Calculated properties

## CuPt-ordered InP0.5As0.5(11-20), 6.3 Å thin film
DFT-PBEsol results
surface energy: 0.65 J/m²